Calculated properties

At the r2SCAN+rVV10 level, volume self-diffusion in iridium (remark: the same calculation in r2SCAN missed its lab check) shows an energy required to form an Ir vacancy of 1.86 eV and an E_f(Ir_i) of 9.79 eV.